First-principles data

Compound  Space group  Case  Method  Remark  Result
amorphous oxide with a metal composition of In:Ga:Zn = 2:3:1  -  Ga atom (neighbours O at 1.82, 1.84, 1.85 and 1.90 Å; nearest metal Ga at 3.11 Å), defect-free, quenched sample 1  r2SCAN  not checked against measurements; a learned potential made the glass  Ga 1s XPS binding energy shift (initial-state approximation) referenced to the mean of all Ga sites in the defect-free film -0.14 eV
wurtzite GaN co-doped with Zn on 4.17% of cation sites and O on 4.17% of anion sites  -  stress-free, one quasi-random Ga46Zn2N46O2 cell  PBEsol  not checked against measurements  longitudinal bulk acoustic wave velocity along the c axis, open circuit 7.87 km/s
clean RuAl(110) surface  -  Cl atom (bonded to 2 Al and 2 Ru of the surface) of reacted PCl3 (split into P (on Al and Ru) and 3 × Cl (on Al and Ru)), coverage 1.00 per nm²  r2SCAN+rVV10  other products may be lower  d<sub>min</sub>(Cl_ads–Al_surf) 2.42 Å; longest adsorbate–surface Cl–Al bond 2.50 Å; d<sub>min</sub>(Cl_ads–Ru_surf) 2.63 Å; longest adsorbate–surface Cl–Ru bond 2.77 Å; Δz above the uppermost heavy atom of the adsorbate-free surface 1.8 Å
Si<sub>3</sub>N<sub>4</sub> on the polar planes of Al<sub>0.25</sub>Ga<sub>0.75</sub>N  -  N dangling bond (backed by two Si) (charge -1; 3.2 Å into the amorphous Si3N4 from the interface at the metal face (0001) of Al0.25Ga0.75N; nearest its centre are N at 0.0 Å, Si at 1.7 Å and Si at 1.7 Å) in a stack  PBEsol on HSE06 geometries  atoms' shifts narrowly missed their lab check; one small model of the interface; the defect has rebonded away from its first site  defect-induced N 1s XPS binding energy shift in the initial-state approximation for the one atom of the lower-valued of 2 types located 2.9 Å from the center of the defect -0.41 eV; defect-induced initial-state N 1s binding-energy shift for one atom 2.9 Å from the defect center (higher-valued of 2 site types at that distance) -0.21 eV; defect-induced N 1s XPS binding energy shift in the initial-state approximation for the one atom of the lower-valued of 2 types located 3.1 Å from the center of the defect -0.29 eV; defect-induced initial-state N 1s binding-energy shift for one atom 3.1 Å from the defect center (higher-valued of 2 site types at that distance) -0.16 eV; defect-induced N 1s XPS binding energy shift in the initial-state approximation for the one atom of the lower-valued of 2 types located 3.4 Å from the center of the defect -0.46 eV; defect-induced initial-state N 1s binding-energy shift for one atom 3.4 Å from the defect center (higher-valued of 2 site types at that distance) -0.26 eV
In-substituted wurtzite GaN (41.7% cation-site substitution)  -  stress-free, one quasi-random Ga28In20N48 cell, single domain  r2SCAN+rVV10  not checked against measurements  piezoelectric stress constant e33 1.02 C/m2; piezoelectric stress constant e31 -0.52 C/m2; piezoelectric stress constant e15 -0.38 C/m2; e<sub>31</sub>,eff of a substrate-clamped thin film -0.85 C/m2
clean Cu(111)  -  reaction Hf(NMe2)4 → C8H23HfN4* + H* (by C-H scission; Hf(NMe2)4 = tetrakis(dimethylamido)hafnium) at a full inhibitor layer of HCOOH (bound by HCOOH → CHO2* + ½ H2; 6.7 per nm²), 1.48 nm² cell  r2SCAN+rVV10  an unconfirmed saddle; the inhibitors move aside, over an unknown barrier  transition-state Bader charge of the reacting C atom 0.54 e; transition-state Bader charge of the reacting H atom -0.11 e
gas-phase dissociative ionization e⁻ + Htfac → CH3C(O)CHC(CF2)OH + F⁺ + 2 e⁻  -  parent molecule: trifluoroacetylacetone (enol)  PBE0-D3(BJ)//ωB97X-D3(BJ)  -  thermodynamic threshold (T = 0 K) 22.12 eV
beta-Si<sub>3</sub>N<sub>4</sub>  -  Ca<sub>Si</sub> defect, charge -2  HSE06  its small supercell probably lowers the symmetry  d_Ca–N (2 nearest N) 2.11 Å; radial force constant k<sub>r</sub> between Ca and each of its 2 nearest N neighbours 12.1 eV/Å²; calcium–nitrogen separation for the 3rd to 4th closest neighbouring nitrogen atoms 2.13 Å; spring constant for stretching between calcium and the 3rd to 4th closest nitrogen atoms 11.0 eV/Å²
F at the bcc Mo Σ13 (431)[-111] symmetric tilt boundary  -  one solute atom per 1.01 nm²  r2SCAN  this method missed its lab check  lowest segregation energy, referenced to a substitutional site in bulk Mo (negative values favour segregation) -2.42 eV
HfO<sub>2</sub>  -  lattice O atom given an initial recoil energy, monoclinic baddeleyite structure, axes a < b < c, β = 99°, bonded to 3 Hf, 192-atom cell at 0 K, kicked along [-1 -0.35 0.36], 68° from pointing at a bonded neighbour, on a line that passes 0.8 Å from the Hf atom 3.5 Å ahead  r2SCAN molecular dynamics  -  highest kinetic energy reached by any atom except the primary knock-on atom after a recoil of 11.9 eV 0.7 eV; highest kinetic energy reached by any atom except the primary knock-on atom after a recoil of 14.3 eV 1.1 eV; highest kinetic energy reached by any atom except the primary knock-on atom after a recoil of 17.2 eV 1.5 eV; highest kinetic energy reached by any atom except the primary knock-on atom after a recoil of 20.6 eV 2.0 eV; highest kinetic energy reached by any atom except the primary knock-on atom after a recoil of 24.8 eV 2.4 eV; highest kinetic energy reached by any atom except the primary knock-on atom after a recoil of 29.7 eV 3.4 eV
Cl-passivated Si(100)-2×1 with each dimer atom bonded to one Cl  -  reaction Cl* + SiH3Cl → H* + SiH2Cl2, 1.18 nm² cell, gas at 10 Pa  transition-state theory on optB88-vdW//r2SCAN+rVV10  r2SCAN+rVV10 missed its lab check on sticking probabilities  log₁₀ of the net reaction rate per surface site (s⁻¹) at 150 °C, side reactions ignored -14.2; log₁₀ of the net reaction rate per surface site (s⁻¹) at 250 °C, side reactions ignored -11.3; log₁₀ of the net reaction rate per surface site (s⁻¹) at 350 °C, side reactions ignored -9.4; log₁₀ of the net reaction rate per surface site (s⁻¹) at 450 °C, side reactions ignored -8.0
wurtzite-structure GaN containing 8.33 at.% zinc and 8.33 at.% hafnium relative to total cations  -  stress-free, one quasi-random Ga40Zn4Hf4N48 cell  r2SCAN+rVV10  -  effective coordination number of gallium 4.0; mean interatomic distance from Ga to its bonded neighbors 1.948 Å; effective coordination number of zinc 4.0; mean interatomic distance from Zn to its bonded neighbors 2.033 Å; effective coordination number of hafnium 4.0; mean interatomic distance from Hf to its bonded neighbors 2.039 Å
CoSn  P6/mmm  glide by [0001] on the (01-10) slip plane, between atomic planes 1.51 Å apart  PBEsol on r2SCAN geometries  not checked against measurements  unstable SFE with out-of-plane relaxation only 1897 mJ/m²
alpha-Al<sub>2</sub>O<sub>3</sub>  R-3c  O<sub>i</sub>–O<sub>i</sub>, charge +2, spin 1, about C1 symmetry, nucleus: O with 1 O at 1.38 Å and 2 Al at 1.84 to 1.85 Å, part of the defect, 2.07 Å from the atom with the most spin  DD-PBE0 on HSE06 geometries  -  ¹⁷O hyperfine coupling (A<sub>xx</sub> + A<sub>yy</sub> + A<sub>zz</sub>)/3 -38.7 MHz; b(¹⁷O) in A∥ = a + 2b -17.4 MHz; eQV_zz/h at the ¹⁷O nucleus -16.2 MHz; net spin within the atom's Voronoi cell 0.189 electrons
α-cristobalite SiO<sub>2</sub>(101) surface with a single-silanol density of 4.9 nm⁻²  -  reaction O-SiH2(NHtBu)* → O-SiH2(NH2)* + Me2C=CH2 (alkene elimination; following O-H* + SiH2(NHtBu)2 → O-SiH2(NHtBu)* + tBuNH2; the grafted Si is bonded to one O of the surface), 1.63 nm² cell  transition-state theory on ωB97M-V//r2SCAN+rVV10  not checked against measurements  log10(k/s⁻¹) at 100 °C -14.6; log10(k/s⁻¹) at 200 °C -8.7; log10(k/s⁻¹) at 300 °C -4.9; log10(k/s⁻¹) at 400 °C -2.1
substrate-free ZrO<sub>2</sub> film with a thickness of 8 cation layers, cut parallel to the (101) plane of the polar Pca21 crystal  -  polar axis c, with 3 HCl taken up on each face per 37 Å² cell  r2SCAN on r2SCAN+rVV10 geometries  not checked against measurements  bulk energy difference ΔE, parent phase minus monoclinic (P21/c) phase 50.0 meV per cation
aqueous cleavage of the Si-O bond of Si(OSiH3)2(SiH3)-OSiH3 (a cluster model of silicon's native oxide) by HF  -  3 further explicit waters, etchant at 1 mol/L, associative path  PBE0-D3(BJ)/SMD//B3LYP-D4  this method missed its lab check  Gibbs free energy of the reactant complex relative to the separated reactants at 25 °C 35.7 kJ/mol; first transition-state Gibbs energy referenced to infinitely separated reactants (silicon–fluorine bond formation and 2 hydrogen transfers, 25 °C) 62.3 kJ/mol; free energy of the adduct intermediate relative to the isolated reactants at 25 °C 56.2 kJ/mol; relative Gibbs energy of TS2 (Si-O cleavage and H transfer, 25 °C, separated reactants = 0) 58.3 kJ/mol; Gibbs free energy of the product complex relative to the separated reactants at 25 °C 34.9 kJ/mol
gas-phase dissociative electron attachment e⁻ + CoCp(CNMe) → Co(CNMe) + Cp⁻  -  CNMe: methyl isocyanide  r2SCAN-D4//ωB97X-D3(BJ)  not checked against measurements  thermodynamic threshold (T = 0 K) 2.17 eV
gaseous MeC≡CMe  -  name: 2-butyne  r2SCAN-D4//ωB97X-D3(BJ)  -  adiabatic ionisation potential (AIP) 8.98 eV
SiO2 on the polar faces of GaN  -  O atom (bonded to 2 Si at 1.63 to 1.65 Å with an angle of 140°; 3.2 Å from the defect's centre; 2.3 Å into the amorphous SiO2 from the interface at the Ga face (0001) of GaN) at an O vacancy (charge 0; 4.4 Å into the amorphous SiO2 from the interface at the Ga face (0001) of GaN) in a stack  PBEsol ΔSCF on HSE06 geometries  atoms' shifts narrowly missed their lab check; one small model of the interface  O 1s core-level shift relative to the same atom in the defect-free structure -0.01 eV; O 1s ΔBE, initial-state part (with defect minus without, same atom) 0.02 eV; final-state component of the O 1s CLS vs. the same atom in the defect-free cell -0.03 eV
gaseous NbF5(C2H4)  -  name: (ethylene)pentafluoroniobium  B2GP-PLYP-D3(BJ)//ωB97X-D3(BJ)  not checked against measurements  vertical ionization energy 11.73 eV; vertical electron affinity EA_v 0.99 eV; adiabatic electron affinity E<sub>ea</sub> 1.94 eV; vertical photodetachment energy of the anion 2.78 eV
gas-phase ion-pair dissociation e⁻ + MoF<sub>3</sub>Cl<sub>3</sub> → MoF<sub>3</sub>Cl<sub>2</sub>⁺ + Cl⁻ + e⁻  -  -  CCSD(T)//ωB97X-D3(BJ)  not checked against measurements; some of this molecule's thresholds have a large triples correction  thermodynamic threshold (T = 0 K) 7.63 eV
reaction Ru(cymene)(chd)* → Ru(cymene)* + chd* on Ru(0001) precovered with 0.6 cymene per nm²  -  1.59 nm² cell, chd: 1,3-cyclohexadiene, cymene: p-cymene  optB88-vdW//rev-vdW-DF2  the same calculation in rev-vdW-DF2 missed its lab check on clean surfaces' barriers; the clean surface's value is doubtful; DFT didn't follow the whole path; the saddle is mainly another motion than the bond's breaking; it binds differently on the clean surface  transition-state destabilization relative to the clean surface, both energies referenced to the gas (positive = less stable) 2.61 eV
hydroxylated β-Ga<sub>2</sub>O<sub>3</sub>(010) with 5.8 terminal and 5.8 bridging OH/nm²  -  reaction O-H* + GaMe3 → O-GaMe2* + CH4 (first ligand exchange), 1.37 nm² cell  HSE06-D3(BJ)//r2SCAN+rVV10  r2SCAN+rVV10 missed its lab check on barriers  activation barrier from the adsorbed state 0.84 eV; E<sub>TS</sub> − E(separated reactants) -0.24 eV; reverse activation barrier measured from the adsorbed final state 1.96 eV; overall barrier height, largest energy difference between any state and a later, higher one, counting desorption 0.84 eV
reaction Ni(CH3CH(CH3)NCHCHNC(CH3)CH3)(iPr-dad)* → Ni(iPr-dad)* + CH3CH(CH3)NCHCHNC(CH3)CH3* on Ni/Si-terminated NiSi(111)  -  iPr-dad: 1,4-diisopropyl-1,4-diazabutadiene  RPBE//rev-vdW-DF2  close to its periodic image, so may depend on the cell's size; the barrier may be far too high, as the path may not begin at the reactant's lowest pose; no saddle was found on the path  barrier along the proposed path, relative to the adsorbed reactant 1.35 eV
zinc-blende InAs  -  B<sub>As</sub> defect, charge -2, no free-carrier scattering, 1e20 defects/cm³  PBEsol (partly with r2SCAN force constants) + T-matrix and Boltzmann transport  the same calculation in r2SCAN missed its lab check on dopants that give free carriers; the defect's scattering is probably a little low; the host's gap nearly or wholly closes in this functional  lattice thermal conductivity at 300 K with a boundary scattering length of 20 nm 2.65 W/(m K); lattice thermal conductivity at 300 K with a boundary scattering length of 100 nm 5.31 W/(m K); lattice thermal conductivity at 300 K with a boundary scattering length of 1000 nm 10.1 W/(m K)
intermediate in the aqueous cleavage of the Si-H bond of Si(OSiH3)3-H (a cluster model of silicon's native oxide) by water  -  3 further explicit waters, in pure water, associative path; at this point: adduct  B3LYP-D4/C-PCM  -  distance between the central Si and the leaving H 1.486 Å
polar Pca2₁ phase of Hf<sub>0.5</sub>Zr<sub>0.5</sub>O<sub>2</sub> with 6.25 cat.% Ga and compensating vacancies on 1.56% of O sites  -  (001) film at -3% biaxial strain, one quasi-random Hf15Zr15Ga2O63 cell, lowest unconstrained path found for polarization reversal in 32 formula units  PBEsol  not checked against measurements; the path passes a structure below both polar states  polarization reversal barrier 26.3 meV per formula unit
a regular Al-O bond near the interface of Al2O3 on Al0.25Ga0.75N(0001)  -  1.6 Å into the amorphous Al2O3 from interface 1, the Ga face, (0001), of Al0.25Ga0.75N against Al2O3, total charge 0, reaction: Al-O + H2 → Al-H + H-O  HSE06 + transition-state theory with a kT/h prefactor  one path at one site in one model; not checked against measurements  log10 k<sub>f</sub> (k<sub>f</sub> in s⁻¹, ZPE-corrected) at 125 °C 8.8; log10 k<sub>f</sub> (k<sub>f</sub> in s⁻¹, ZPE-corrected) at 400 °C 10.7
clean Si(001)-2×1, with one P atom in the nearest like top site that isn't bonded to the site  -  reaction GeH4(g) → GeH3* + H* (dissociative adsorption) at the two atoms of one dimer (bare Si and bare Si), 2.36 nm² cell  r2SCAN+rVV10  -  product-state bond length of the newly formed Ge–Si bond 2.37 Å; product-state bond length of the newly formed H–Si bond 1.49 Å
adsorbate-free CoSi<sub>2</sub>(111) cut to expose an intact Si-Co-Si sandwich layer  -  surface Co atom (bonded to H and 7 Si; 0.6 Å below the adsorbate-free surface's top heavy atom) beside reacted SiH(NMe2)3 (split into C6H18N3Si (on Co and Si) and H (on Co)), coverage 0.91 per nm²  PBEsol ΔSCF on r2SCAN+rVV10 geometries  its lab check passed, but had no case like this; other products may be lower  Co 2p3/2 relative binding energy (substrate line set to zero) -0.01 eV
amorphous Si<sub>36</sub>N<sub>22</sub>C<sub>28</sub>H<sub>54</sub> (SiCN:H, [H] = 39 at.%)  -  reaction Si-C + H2O → Si-OH + H-C of one molecule with one Si-C bond, at one 1.92 Å bond picked for a low transition state, with the attacked Si bonded to 2 N and 2 C, and the leaving C to 1 H and 3 Si at angles of 93°, 102° and 146° to the bond  r2SCAN+rVV10  the glass is a bond-switching model  ΔE<sub>ZPE</sub> (free gas + empty glass → pre-reactive complex) 0.04 eV; ZPE correction to the TS energy (relative to the gas-phase molecule and the empty glass) -0.02 eV; zero-point contribution to the energy of reaction (referenced to the isolated molecule and pristine glass) 0.12 eV